compound; system; functional; remark; lower limit of log10 of the uptake rate on Cu(111) over that on SiO2 (150 °C); lower limit of log10 of the uptake rate on Cu(111) over that on SiO2 (250 °C); lower limit of log10 of the uptake rate on Cu(111) over that on SiO2 (350 °C); upper limit of log10 of the uptake rate on Cu(111) over that on SiO2 (150 °C); upper limit of log10 of the uptake rate on Cu(111) over that on SiO2 (250 °C); upper limit of log10 of the uptake rate on Cu(111) over that on SiO2 (350 °C)
clean Cu(111) compared with amorphous SiO2 with an OH density of 4.1 nm⁻²; "initial uptake of HfCl4 after the inhibitor trimethoxy(propyl)silane (100 Pa; a layer with a one-molecule gap in each cell wherever it stays), under 10 Pa of precursor"; transition-state theory on optB88-vdW//r2SCAN+rVV10 (no better than guessing on published processes); "r2SCAN+rVV10 missed its lab check on sticking probabilities; first steps on ideal surfaces, not a film's selectivity; one patch of a glass that a learned potential made; the limits are for a further step that takes 1 s or no time; the slab has a lower form; this approach missed its lab check on selectivity"; -8.1; -9.6; -10.6; 0.0; 0.0; 0.0